Simulation summary

1. KAgGeF$_6$ [P312]: r²SCAN shifted to the HSE06 gap refractive index at long wavelengths 1.42, electronic permittivity 2.00, refractive index at 589 nm 1.42, birefringence at long wavelengths 0.011, birefringence at 589 nm 0.011, Abbe number 84
2. TcBr4 [P2/c]: r²SCAN+rVV10 shifted to the HSE06 gap refractive index at long wavelengths 2.41, electronic permittivity 5.79, refractive index at 589 nm 2.75, birefringence at long wavelengths 0.112, birefringence at 589 nm 0.168, onset of direct absorption at 1 per μm 2.27 eV
3. RbLaHgS$_3$ [Cmcm]: r²SCAN+rVV10 shifted to the HSE06 gap refractive index at long wavelengths 2.27, electronic permittivity 5.16, refractive index at 589 nm 2.40, birefringence at long wavelengths 0.155, birefringence at 589 nm 0.177, Abbe number 11
4. PmCu$_3$S$_3$ [R$\bar{3}$]: r²SCAN shifted to the HSE06 gap refractive index at long wavelengths 2.89, electronic permittivity 8.35, refractive index at 589 nm 3.32, birefringence at long wavelengths 0.185, birefringence at 589 nm 0.365, onset of direct absorption at 1 per μm 2.46 eV
5. barium ditelluride [I4/mcm]: r²SCAN+rVV10 shifted to the HSE06 gap refractive index at long wavelengths 2.73, electronic permittivity 7.46, refractive index at 589 nm 3.30, birefringence at long wavelengths 0.531, birefringence at 589 nm 0.923, onset of direct absorption at 1 per μm 2.01 eV
6. Ca$_3$GaAs$_3$ [P6$_3$/m]: r²SCAN+rVV10 shifted to the HSE06 gap refractive index at long wavelengths 2.82, electronic permittivity 7.96, refractive index at 589 nm 3.60, birefringence at long wavelengths 0.392, birefringence at 589 nm 0.835, onset of direct absorption at 1 per μm 2.22 eV
7. Ge4SiSe6 [Cc]: r²SCAN+rVV10 shifted to the HSE06 gap refractive index at long wavelengths 3.07, electronic permittivity 9.42, refractive index at 589 nm 3.88, birefringence at long wavelengths 0.280, birefringence at 589 nm 1.005, onset of direct absorption at 1 per μm 1.82 eV
8. TlAgFe$_2$Cl$_8$ [R$\bar{3}$]: r²SCAN+U+rVV10 shifted to the HSE06 gap refractive index at long wavelengths 1.98, electronic permittivity 3.93, refractive index at 589 nm 2.10, birefringence at long wavelengths 0.022, birefringence at 589 nm 0.051, Abbe number 7.2
9. ZrMo2O8 [C2/m]: r²SCAN+rVV10 shifted to the HSE06 gap refractive index at long wavelengths 2.12, electronic permittivity 4.51, refractive index at 589 nm 2.19, birefringence at long wavelengths 0.098, birefringence at 589 nm 0.107, Abbe number 23
10. CaNF [C2/m]: r²SCAN shifted to the HSE06 gap refractive index at long wavelengths 1.82, electronic permittivity 3.33, refractive index at 589 nm 2.04, birefringence at long wavelengths 0.261, birefringence at 589 nm 0.512, onset of direct absorption at 1 per μm 2.22 eV
11. C$_5$H$_{12}$AlN [P2$_1$/c]: r²SCAN+rVV10 shifted to the HSE06 gap refractive index at long wavelengths 1.61, electronic permittivity 2.58, refractive index at 589 nm 1.62, birefringence at long wavelengths 0.015, birefringence at 589 nm 0.017, Abbe number 53
12. ammoniated mercury [Pmma]: r²SCAN+rVV10 shifted to the HSE06 gap refractive index at long wavelengths 1.90, electronic permittivity 3.61, refractive index at 589 nm 1.94, birefringence at long wavelengths 0.100, birefringence at 589 nm 0.112, Abbe number 32
13. C$_{12}$H$_{20}$MgN$_2$ [P$\bar{1}$]: r²SCAN+rVV10 shifted to the HSE06 gap refractive index at long wavelengths 1.72, electronic permittivity 2.95, refractive index at 589 nm 1.79, birefringence at long wavelengths 0.271, birefringence at 589 nm 0.341, onset of direct absorption at 1 per μm 2.62 eV
14. gadolinium fluoride [Pnma]: r²SCAN shifted to the HSE06 gap refractive index at long wavelengths 1.57, electronic permittivity 2.46, refractive index at 589 nm 1.58, birefringence at long wavelengths 0.029, birefringence at 589 nm 0.030, Abbe number 120 [observed: refractive index = 1.598 (at 589 nm, greatest principal value)]
15. Sr$_3$Ta$_2$O$_8$ [R$\bar{3}$m]: r²SCAN shifted to the HSE06 gap refractive index at long wavelengths 1.85, electronic permittivity 3.44, refractive index at 589 nm 1.88, birefringence at long wavelengths 0.024, birefringence at 589 nm 0.025, Abbe number 45
16. KTlSiSe$_3$ [C2/m]: r²SCAN+rVV10 shifted to the HSE06 gap refractive index at long wavelengths 2.41, electronic permittivity 5.80, refractive index at 589 nm 2.60, birefringence at long wavelengths 0.174, birefringence at 589 nm 0.241, onset of direct absorption at 1 per μm 2.91 eV
17. copper(I) sulfide [R$\bar{3}$m]: r²SCAN shifted to the HSE06 gap refractive index at long wavelengths 2.69, electronic permittivity 7.21, refractive index at 589 nm 3.45, birefringence at long wavelengths 0.147, birefringence at 589 nm 0.524, onset of direct absorption at 1 per μm 2.02 eV
18. BiNiAtO$_6$ [P$\bar{3}$1c]: r²SCAN+U shifted to the HSE06 gap refractive index at long wavelengths 2.65, electronic permittivity 7.01, refractive index at 589 nm 2.29, birefringence at long wavelengths 0.029, birefringence at 589 nm 0.196, onset of direct absorption at 1 per μm 1.39 eV
19. KNa$_2$AuO$_2$ [Pnnm]: r²SCAN shifted to the HSE06 gap refractive index at long wavelengths 1.86, electronic permittivity 3.47, refractive index at 589 nm 1.93, birefringence at long wavelengths 0.093, birefringence at 589 nm 0.105, Abbe number 18
20. RuVCl$_6$ [P31m]: r²SCAN+U+rVV10 shifted to the HSE06 gap refractive index at long wavelengths 2.23, electronic permittivity 4.99, refractive index at 589 nm 2.70, birefringence at long wavelengths 0.593, birefringence at 589 nm 1.598, onset of direct absorption at 1 per μm 1.75 eV
21. BeSeO3 [Pbca]: r²SCAN shifted to the HSE06 gap refractive index at long wavelengths 1.79, electronic permittivity 3.19, refractive index at 589 nm 1.81, birefringence at long wavelengths 0.139, birefringence at 589 nm 0.148, Abbe number 46
22. Ra$_3$CaSn$_2$O$_6$ [P$\bar{3}$m1]: r²SCAN shifted to the HSE06 gap refractive index at long wavelengths 2.12, electronic permittivity 4.50, refractive index at 589 nm 2.26, birefringence at long wavelengths 0.078, birefringence at 589 nm 0.182, onset of direct absorption at 1 per μm 2.82 eV
23. rubidium uranate [I4/mmm]: r²SCAN shifted to the HSE06 gap refractive index at long wavelengths 1.85, electronic permittivity 3.42, refractive index at 589 nm 1.89, birefringence at long wavelengths 0.019, birefringence at 589 nm 0.003, Abbe number 28
24. C$_8$H$_{12}$N$_6$O$_4$ [P2$_1$/c]: r²SCAN+rVV10 shifted to the HSE06 gap refractive index at long wavelengths 1.62, electronic permittivity 2.61, refractive index at 589 nm 1.63, birefringence at long wavelengths 0.234, birefringence at 589 nm 0.246, Abbe number 50
25. C5H3N3O5 [Pna21]: r²SCAN+rVV10 shifted to the HSE06 gap refractive index at long wavelengths 1.92, electronic permittivity 3.68, refractive index at 589 nm 2.03, birefringence at long wavelengths 0.134, birefringence at 589 nm 0.172, Abbe number 9.7
26. Cs$_8$Bi$_2$Te [Immm]: r²SCAN+rVV10 shifted to the HSE06 gap refractive index at long wavelengths 2.54, electronic permittivity 6.46, refractive index at 589 nm 3.01, birefringence at long wavelengths 0.064, birefringence at 589 nm 0.251, onset of direct absorption at 1 per μm 1.28 eV
27. RbRhH$_4$ [P$\bar{1}$]: r²SCAN shifted to the HSE06 gap refractive index at long wavelengths 2.06, electronic permittivity 4.24, refractive index at 589 nm 2.32, birefringence at long wavelengths 0.629, birefringence at 589 nm 1.147, onset of direct absorption at 1 per μm 2.49 eV
28. LiCuP$_2$O$_6$ [C2/c]: r²SCAN shifted to the HSE06 gap refractive index at long wavelengths 1.63, electronic permittivity 2.66, refractive index at 589 nm 1.65, birefringence at long wavelengths 0.026, birefringence at 589 nm 0.028, Abbe number 57
29. C$_6$H$_5$IN$_2$O$_2$ [P$\bar{1}$]: r²SCAN+rVV10 shifted to the HSE06 gap refractive index at long wavelengths 1.99, electronic permittivity 3.95, refractive index at 589 nm 2.20, birefringence at long wavelengths 0.685, birefringence at 589 nm 1.011, onset of direct absorption at 1 per μm 2.38 eV
30. C$_{14}$H$_{12}$BrNO$_2$ [Pc]: r²SCAN+rVV10 shifted to the HSE06 gap refractive index at long wavelengths 1.91, electronic permittivity 3.66, refractive index at 589 nm 2.05, birefringence at long wavelengths 0.161, birefringence at 589 nm 0.165, Abbe number 5.4
31. Rb2KVS4 [Pmmn]: r²SCAN+rVV10 shifted to the HSE06 gap refractive index at long wavelengths 2.13, electronic permittivity 4.55, refractive index at 589 nm 2.39, birefringence at long wavelengths 0.072, birefringence at 589 nm 0.195, onset of direct absorption at 1 per μm 2.54 eV
32. Ag$_2$MgF$_4$ [Cmmm]: r²SCAN shifted to the HSE06 gap refractive index at long wavelengths 1.66, electronic permittivity 2.76, refractive index at 589 nm 1.69, birefringence at long wavelengths 0.042, birefringence at 589 nm 0.044, Abbe number 38